Computed values

1. Mn in place of one Cu atom 1.2 Å below the Cu(110) surface: rev-vdW-DF2 (remark: this method missed its lab check on pure metals) ΔE$_{subst}$ with atomic Mn(g) as source and Cu(s) as sink -3.43 eV, segregation energy ΔE$_{seg}$ referenced to a like site 3.7 Å beneath the surface (negative values favour this site) -0.05 eV
2. tetragonal (P42/nmc) Hf$_{0.5}$Zr$_{0.5}$O$_2$:Zn with Zn at a cation-site fraction of 3.12% and compensating V_O at an O-site fraction of 1.56%, fully relaxed, single Zr$_{16}$Hf$_{15}$ZnO$_{63}$ SQS: r2SCAN meta-GGA (remark: the same calculation in r2SCAN+rVV10 missed its lab check) energy relative to the polar orthorhombic Pca2_1 phase 36.3 meV per formula unit
3. Ti$_3$AlC(001)/m-HfO$_2$(001)/Ti$_3$AlC(001) stack, C atom (bonded to 6 Ti at 2.02 to 2.21 Å; 3.0 Å from the defect's centre; 1.9 Å into the electrode from the electrode's outer plane) at interstitial O (4.1 Å into the electrode from the electrode's outer plane) in a stack: PBEsol ΔSCF on r2SCAN geometries (remark: atoms' shifts narrowly missed their lab check; one small model of the interface; the stack's own moments are left out) C 1s binding energy relative to the Fermi level, calibrated to one measured line 282.46 eV, C 1s XPS peak shift on the binding-energy scale, measured from the mean position inside the defect-free electrode 0.12 eV, C 1s binding energy shift due to initial-state effects, relative to the line averaged over the electrode interior before the defect is introduced 0.15 eV, contribution of final-state effects to the carbon 1s XPS shift from the mean peak position inside the electrode of the defect-free system -0.03 eV
4. the gas-phase dissociative ionization e⁻ + MoCl2I → MoClI + Cl⁺ + 2 e⁻: PBE0-D3(BJ)//ωB97X-D3(BJ) (remark: not checked against measurements) 0 K thermochemical threshold energy 16.88 eV
5. unsupported 5-cation-layer (111) slab cleaved from ferroelectric o-HfO$_2$ (Pca21), polar direction c, strained +3% along both in-plane directions, compensating ions added per 48 Å² cell: 1 OH⁻ on the positive side, 1 H⁺ on the negative side: r2SCAN+rVV10 (remark: not checked against measurements) cation layer 1–2 spacing change vs. bulk (layer 1 at the positive polar face) -0.2 %, cation layer 2–3 spacing change vs. bulk (layer 1 at the positive polar face) -0.1 %, cation layer 3–4 spacing change vs. bulk (layer 1 at the positive polar face) 0.1 %, cation layer 4–5 spacing change vs. bulk (layer 1 at the positive polar face) -0.5 %
6. low-density a-InGaZnO$_4$ (ρ = 5.24 g/cm³), In atom (with a share of the trapped electrons; neighbours O at 2.10, 2.20 and 2.29 Å; nearest metal In at 2.74 Å; 4.5 Å from the defect) at interstitial H (charge -1; as a hydroxyl; nearest metals Zn at 2.6 Å, In at 2.7 Å, In at 2.7 Å, Ga at 3.0 Å and Ga at 3.3 Å): r2SCAN meta-GGA (remark: a learned potential made the glass; metals trap two of the electrons, and in HSE06 such forms are almost never as stable as charge +1; includes a lasting rearrangement of the glass) sphere-projected s population difference for the same atom (defective minus defect-free) 0.23
7. aqueous half-reaction [MoO(OH)(H2O)4]²⁺ + e⁻ ⇌ [Mo(OH)3(H2O)3]⁺: r2SCAN-D4/SMD//B3LYP-D4 with no outer waters and a literature proton hydration energy (remark: the same calculation in ωB97M-V/SMD missed its lab check; the method's mean absolute error on like measurements is 0.26 V) standard reduction potential on the SHE scale 0.04 V
8. fluorinated alpha-Al$_2$O$_3$(0001), 15.3 F/nm², reaction Al* + 3 F* + 2 Si(CH3)3(OCH3)(g) → Al vacancy + AlF(OCH3)2(g) + 2 SiF(CH3)3(g) at a top Al atom (originally bonded to 3 O and 3 F), A = 1.37 nm² per surface cell: ωB97M-V//r2SCAN+rVV10 (remark: r2SCAN+rVV10 missed its lab check on which materials etch) overall reaction energy per atom removed 4.60 eV
9. gas-phase reaction Ni(tmeda)Cl2 → NiCl2 + tmeda, tmeda: tetramethylethylenediamine: a collision-limit estimate on ωB97M-V//PBE0-D3(BJ) with Lindemann falloff (remark: not checked against measurements; unsure, as CCSD(T) disagrees) log10 of the upper limit to the rate constant in s⁻¹ at 300 °C in 100 Pa of N$_2$ -2.2
10. SrTiO$_3$ (perovskite, 8 f.u. cell, 5 Zr in place of Ti), space group P1, single quasi-random configuration, relaxed stress-free cell: r2SCAN+rVV10 (remark: not checked against measurements) ECN of Ti 5.5, max. Ti displacement from ideal site 0.16 Å, ⟨Zr–X⟩ bond length 2.083 Å, d$_{min}$ of Zr bonds 2.044 Å, ECN of Zr 6, max. Zr displacement from ideal site 0.03 Å
11. (100)-oriented aluminum surface [Fm$\bar{3}$m, #225], reconstruction not included: RPBE on rescaled PBEsol geometries (remark: not checked against measurements) WF 4.20 eV; vs experiment: work function 4.3 eV (single crystal, (100) face, photoelectric threshold)
12. parallel bilayer of CdI2-type ZnCl2 on H-MoTe2 sliding from AbA BcA to AbA CaB stacking, stacking notation starts at the bottom, capitals mark anions, common in-plane lattice imposed on the layers: r2SCAN+rVV10 (remark: not checked against measurements; rough, as the fitted sliding curve is poor; the shear stress is rough) peak interlayer shear stress (out of AbA BcA stacking) 303 MPa
13. Mg and Ti co-doped wurtzite GaN (16.7% and 16.7% of cation sites, respectively), fully relaxed, single Ga$_{32}$Mg$_8$Ti$_8$N$_{48}$ SQS: r2SCAN meta-GGA (remark: not checked against measurements) static relative permittivity ε$_r$ normal to c at constant strain 10.85, static dielectric constant parallel to c at constant strain, ε$_∥$^S 12.58
14. CH$_3$C(CH$_2$)CH$_2$* + O* → CH$_3$C(CH)CH$_2$* + OH* on Mo(110): r2SCAN+rVV10//rev-vdW-DF2 (remark: the same calculation in rev-vdW-DF2 missed its lab check) activation energy relative to the separately adsorbed reactants 1.42 eV
15. amorphous SiOCN with 11% H (modelled as Si40O40N18C10H14), reaction Si-N + H2 → Si-H + H-N of one molecule with one Si-N bond, at one 1.74 Å bond picked for a low transition state, with the attacked Si bonded to 1 O, 1 N and 2 C, and the leaving N to 1 H and 2 Si at angles of 113° and 121° to the bond: r2SCAN+rVV10 (remark: this method missed its lab check on reaction energies; the glass is a bond-switching model) Gibbs free energy of reaction at 25 °C with each gas at 1 bar 1.34 eV, Gibbs free energy of reaction at 400 °C with each gas at 1 bar 1.80 eV, Gibbs free energy of reaction at 900 °C with each gas at 1 bar 2.43 eV
16. gas-phase ligand exchange Cu(iPr-amd) + AlH(CH3)2 → CuH + Al(iPr-amd)(CH3)2, iPr-amd: N,N'-diisopropylacetamidinate: transition-state theory with Eckart tunneling on ωB97M-V//ωB97X-D3(BJ) (remark: not checked against measurements; in ωB97M-V at 300 °C it's limited by collisions, so only an upper bound; overstated, as the saddle lies below the reactants) log10 rate constant (cm3 molecule-1 s-1, 100 °C, high-P limit) -9.5, log10 rate constant (cm3 molecule-1 s-1, 200 °C, high-P limit) -9.4, log10 rate constant (cm3 molecule-1 s-1, 300 °C, high-P limit) -9.4, log10 rate constant (cm3 molecule-1 s-1, 400 °C, high-P limit) -9.4